Simulation summary

Pb7S3Se4 (No. 12)
functional: DFT-LDA
calculated direct gap Eg,dir: 0.268 eV

Pb2Sn2SeTe3 (R-3m)
functional: HISS+SOC
calculated occupied-unoccupied gap: 0.121 eV

In3TiSn2O6 (C2/m)
functional: HSE06 hybrid DFT
mean density of states in a window of roughly ±0.4 eV centred on EF: 0.099 states/eV per atom
ω_max(Γ) of the simulation cell: 585.7 cm⁻¹
highest spin moment of any atom: 0.745 μ_B
ΔE_mix vs. R-3m InSnO2 and R-3m InTiO2: -71.32 meV/atom

SrTa4O11 (strontium tantalum oxide) (No. 182), Pb-on-Ta substitution (Pb_Ta) (site 2 of 2), substituted fraction x = 1/8
functional: r2SCAN meta-GGA
substitutional energy: 9.76 eV